DFT results

CHOH(ads) on IrAl(110) with Al/Ir termination | rev-vdW-DF2 | shortest C–Ir bond length between adsorbate and surface 1.94 Å | C–H bond length in the adsorbate 1.10 Å | C–O bond length in the adsorbate 1.32 Å | O–H bond length in the adsorbate 1.00 Å
dicobalt hexacarbonyl tert-butylacetylene adsorbed on Ir(111), with a quarter layer of O in fcc hollows (2×2), 0.98 intact molecules per nm² | vdW-DF2 (remark: at best metastable, as a reacted form is lower in r2SCAN+rVV10) | shortest bond from adsorbate C to surface Ir 2.13 Å